Calculated properties

a polar Pca2_1 ZrO₂(001) slab between the Ti faces of two TiN(111) electrodes shorted together (8 cation planes thick, rock-salt TiN strained to fit the film, abrupt single-domain model, polarization counted from cubic fluorite, with 1/2 H added for each outermost cation at its top interface, at the bottom electrode) was studied in RPBE on r2SCAN+rVV10 geometries (remark: the same calculation in r2SCAN+rVV10 missed its lab check; a band edge is near the Fermi level in r2SCAN+rVV10, so carriers may spill into the film; electrons in the film probably pin an interface's barrier; includes any change in the interface's bonding), where its Δφ_Bn on switching P from pointing toward the electrode to pointing away from it equals 0.57 eV.

Within RPBE on r2SCAN+rVV10 geometries, a ferroelectric Pca2_1 Hf₀.₅Zr₀.₅O₂(001) film sandwiched between W(110) electrodes under short-circuit conditions (8 cation planes thick, ordered alloy, bcc W strained to fit the film, abrupt single-domain model, polarization counted from cubic fluorite, with Y in place of all the outermost cations and 1/2 O removed for each outermost cation at its top interface, at the bottom electrode) (remark: the same calculation in r2SCAN+rVV10 missed its lab check; includes any change in the interface's bonding) is found to have a Δφ_Bn on switching P from pointing toward the electrode to pointing away from it of -0.57 eV.

Within PBEsol with a finer k-mesh on r2SCAN+rVV10 geometries, a ferroelectric Pca2_1 Hf₀.₅Zr₀.₅O₂(001) film sandwiched between Mo(110) electrodes under short-circuit conditions (8 cation planes thick, ordered alloy, bcc Mo strained to fit the film, abrupt single-domain model, polarization counted from cubic fluorite, with 1/2 O removed for each outermost cation at its top interface, at the top electrode) (remark: the same calculation in r2SCAN+rVV10 missed its lab check; includes any change in the interface's bonding) is found to have a Δφ_Bn on switching P from pointing toward the electrode to pointing away from it of 0.32 eV.

Within TASK on r2SCAN+rVV10 geometries, a wurtzite Al₀.₆₇Sc₀.₃₃N(0001) capacitor with Ru(0001) electrodes under short-circuit boundary conditions (8 cation planes thick, ordered alloy with zigzag chains of the rarer cation, hcp Ru strained to fit the film, abrupt single-domain model, with 1 N added for each outermost cation at its top interface, at the bottom electrode) (remark: the same calculation in r2SCAN+rVV10 missed its lab check; includes any change in the interface's bonding) is found to have a Δφ_Bn on switching P from pointing toward the electrode to pointing away from it of -0.05 eV.